Computed values

orthorhombic MgZn3SeTe3 (#25) / r2SCAN / formation energy -0.77 eV per atom
orthorhombic Ni4Cu3Al7 (#38) / r2SCAN+rVV10 / formation energy -0.49 eV per atom
monoclinic Cd4ZnTe5 (#8) / r2SCAN / formation energy -0.56 eV per atom
monoclinic Cd2Ir2Al3Sn (#8) / SOGGA / formation energy -0.34 eV per atom
rhombohedral MnNiF6 (#148) / r2SCAN+rVV10 (remark: doubtful: it includes the strain energy of another functional's geometry) / formation energy -2.57 eV per atom
monoclinic NbW3S7Se (#8), 2D sheet, 1 layer / vdW-DF-C09 (remark: doubtful: it includes the strain energy of another functional's geometry) / formation energy -0.98 eV per atom
tetragonal BaRhIrSn2 (#129) / r2SCAN+SOC (remark: doubtful: it includes the strain energy of another functional's geometry) / formation energy -0.57 eV per atom
orthorhombic Mn3Fe6SiGe2 (#71) / PET-OMat-S (machine-learned potential) / formation energy -0.21 eV per atom
Ba2ZnIn (Fm-3m) / HSE06 (remark: doubtful: it includes the strain energy of another functional's geometry) / formation energy -0.30 eV per atom
monoclinic Mg3SnSTe3 (#8) / optB86b-vdW (remark: doubtful: it includes the strain energy of another functional's geometry) / formation energy -0.83 eV per atom
orthorhombic CsGaH4 (#62) / vdW-DF-cx (remark: doubtful: it includes the strain energy of another functional's geometry) / formation energy -0.33 eV per atom
Ba5Ta4O15 (P-3m1) / SevenNet-l3i5 (machine-learned potential) / formation energy -3.02 eV per atom
MgZnPbSnTe4 (P2/m) / PET-OMAD-S (machine-learned potential) / formation energy -0.40 eV per atom
monoclinic NaAsS2 (#15) / vdW-DF2 (remark: doubtful: it includes the strain energy of another functional's geometry) / formation energy -0.72 eV per atom
hexagonal HfCo6Si6 (#191) / PET-OMat-S (machine-learned potential) / formation energy -0.58 eV per atom
monoclinic Sn2Si4GeC (#6) / HSE06 (remark: doubtful: it includes the strain energy of another functional's geometry) / formation energy 0.35 eV per atom
tetragonal Ta3Mo4Cr (#123) / HSE06 (remark: doubtful: it includes the strain energy of another functional's geometry) / formation energy 0.01 eV per atom
YLuCl2Br4 (C2) / r2SCAN+D3(BJ) / formation energy -2.43 eV per atom
tetragonal LaRh2Si2N (#139) / r2SCAN / formation energy -1.26 eV per atom
tetragonal KNa2VSe4 (#121) / HSE06 / formation energy -1.06 eV per atom
rhombohedral TaNb (#166) / LDA / formation energy 0.16 eV per atom
orthorhombic Nb5Au (#65) / HSE06 / formation energy -0.07 eV per atom
tetragonal MgNb2Rh3 (#123) / PET-OMAD-S (machine-learned potential) / formation energy -0.45 eV per atom
orthorhombic Co2Al (#65) / OFR2 (remark: doubtful: it includes the strain energy of another functional's geometry) / formation energy -0.34 eV per atom
SrCuSb (P63/mmc) / optPBE-vdW (remark: doubtful: it includes the strain energy of another functional's geometry) / formation energy -0.75 eV per atom
Zr3NbN3 (Cmcm) / PBEsol / formation energy -1.60 eV per atom
rhombohedral CsCO3 (#167) / r2SCAN+D3(BJ) / formation energy -1.44 eV per atom
orthorhombic Y4PtCu3 (#25) / LDA (remark: doubtful: it includes the strain energy of another functional's geometry) / formation energy -0.49 eV per atom
trigonal HfNb2Ir9 (#164) / SevenNet-0 (machine-learned potential) / formation energy -0.67 eV per atom
monoclinic MoReS2Te2 (#8) / vdW-DF-cx (remark: doubtful: it includes the strain energy of another functional's geometry) / formation energy -0.48 eV per atom
monoclinic Mg3Al2SiO8 (#8) / SCAN+rVV10 (remark: doubtful: it includes the strain energy of another functional's geometry) / formation energy -3.06 eV per atom
orthorhombic Ag6Au2Al (#71) / r2SCAN / formation energy -0.08 eV per atom